First-principles data

Task: estimate the mBEEF result for TaMoRu2Ni2Si6 (Cm) (remark: doubtful: it includes the strain energy of another functional's geometry).
Answer: formation enthalpy -0.2 eV/atom

Q: What does r²SCAN give for Ba2CaPbSe4 (P2/m, #10)?
A: The formation enthalpy is -1.9 eV/atom.

Task: estimate the GGA-PBEsol result for chalcopyrite AgAlS2 (I-42d, #122).
Answer: formation enthalpy -0.8 eV/atom

Q: What does r²SCAN+SOC give for AgPbSeF (P4/nmm, #129) (remark: doubtful: it includes the strain energy of another functional's geometry)?
A: The formation enthalpy is -1.1 eV/atom.

Q: What does WC give for CrIrGa2 (Fm-3m) (remark: doubtful: it includes the strain energy of another functional's geometry)?
A: The formation enthalpy is -0.2 eV/atom.

Task: estimate the mBEEF result for MgFe3O4 (Pm-3m, #221).
Answer: formation enthalpy -1.6 eV/atom

Task: estimate the vdW-DF-cx result for Rh7In3 (C2/m, #12) (remark: doubtful: it includes the strain energy of another functional's geometry).
Answer: formation enthalpy -0.1 eV/atom

Q: What does r²SCAN give for Zn2SnSe4 (P-42m, #111)?
A: The formation enthalpy is -0.6 eV/atom.

Q: What does r²SCAN give for Ca2CuAl3 (P63/mmc)?
A: The formation enthalpy is -0.3 eV/atom.

Task: estimate the LDA result for MnAuCuAl (F-43m, #216) (remark: doubtful: it includes the strain energy of another functional's geometry).
Answer: formation enthalpy -0.1 eV/atom

Task: estimate the GGA-PBEsol result for LuScFe4C4 (F222, #22).
Answer: formation enthalpy -0.4 eV/atom

Task: estimate the GGA-PBEsol result for WCo2Ni (I4/mmm).
Answer: formation enthalpy -0.1 eV/atom